DFT results

Compound & Space group & Functional & Calculated smallest direct gap [eV] \\
\hline
MgSc$_2$Te$_4$ & R-3m & DD-RSH-CAM & 2.710 \\